Computed values

Calculations on the MoSi2(10-11) surface reaction CH3CH2CH2* → CH3CH2CH* + H* (hexagonal crystal structure, Si-terminated slab) with harmonic transition-state theory on RPBE//rev-vdW-DF2 yield a log₁₀ of the forward rate constant kf (s⁻¹) at 200 °C of 3.2, a log₁₀ of the forward rate constant kf (s⁻¹) at 300 °C of 4.8, a log₁₀ of the forward rate constant kf (s⁻¹) at 400 °C of 6.0 and a lg(k_rev/s⁻¹) at 300 °C, site-normalised, unit coverages of 3.8.
Calculations on CHCHC(CC)CHCHCC(ads) → CCHC(CC)CHCHCC(ads) + H(ads) on the Ru(0001) surface with harmonic transition-state theory on RPBE//rev-vdW-DF2 yield a log₁₀ of the forward rate constant kf (s⁻¹) at 200 °C of 11.1, a log₁₀ of the forward rate constant kf (s⁻¹) at 300 °C of 11.5, a log₁₀ of the forward rate constant kf (s⁻¹) at 400 °C of 11.8 and a lg(k_rev/s⁻¹) at 300 °C, site-normalised, unit coverages of 8.5.
With harmonic transition-state theory on rev-vdW-DF2, we obtain for the reaction SiHF3* → SiHF2* + F* on Mo(110) (remark: this method missed its lab check on barriers; the path may rise further; it probably has a faster way to split; only an estimate, as no saddle converged) a log₁₀ of the forward rate constant kf (s⁻¹) at 200 °C of 11.2, a log₁₀ of the forward rate constant kf (s⁻¹) at 300 °C of 11.4, a log₁₀ of the forward rate constant kf (s⁻¹) at 400 °C of 11.6, a lg(k_rev/s⁻¹) at 300 °C, site-normalised, unit coverages of 1.2 and a log₁₀ of the surface reaction probability per collision from the gas phase at 300 °C of -2.1.
With harmonic transition-state theory on r²SCAN+rVV10//rev-vdW-DF2, we obtain for the reaction CHCHCHC* + O* → CCHCHC* + OH* on the Rh(211) surface (remark: the same calculation in rev-vdW-DF2 missed its lab check on barriers; the slab's lower magnetic state isn't used) a log₁₀(k1/s⁻¹), forward step, per site with θ = 1 for each adsorbed reactant, T = 200 °C of 2.0, a log₁₀(k1/s⁻¹), forward step, per site with θ = 1 for each adsorbed reactant, T = 300 °C of 4.0, a log₁₀(k1/s⁻¹), forward step, per site with θ = 1 for each adsorbed reactant, T = 400 °C of 5.3 and a lg(k_rev/s⁻¹) at 300 °C, site-normalised, unit coverages of 0.7.